First-principles data

Q: What does r²SCAN give for a Rb_{Au}⁰ center in ordered Rb₀.₅K₁.₅AuP (Pm, monoclinic) (32-atom cell, from the pure elements)?
A: The formation energy is 2.2 eV.

Q: What does HSE06 give for a S_{P}⁰ center in copper(I) tetrathiophosphate (Cu₃PS₄) (P-43m, cubic) (32-atom cell, from the pure elements) (remark: doubtful: it includes the strain energy of another functional's geometry)?
A: The formation energy is 3.7 eV.

Q: What does PET-OMAD-S (machine-learned potential) give for a neutral Ta-on-V antisite (site 2 of 2) in Ta2WV3C6 (C2/m) (24-atom cell, from the pure elements)?
A: The formation energy is -0.2 eV.

Task: estimate the HSE06 result for a neutral Fe-on-Si antisite in Nb5Fe4Si4 (I4/m) (26-atom cell, from the pure elements) (remark: doubtful: it includes the strain energy of another functional's geometry).
Answer: formation energy -5.5 eV